Calculated properties

[r2SCAN meta-GGA] rutile (TiO2), +3% isotropic strain within the (100) plane: lowest zone-centre optic mode frequency (negative when imaginary) = -141.4 cm⁻¹
[PBE+D3(BJ)-ATM] LiScS2 in R-3m, no. 166, (0001) plane strained biaxially by -3%, remaining dimensions unchanged: lowest zone-centre optic mode frequency (negative when imaginary) = 219.4 cm⁻¹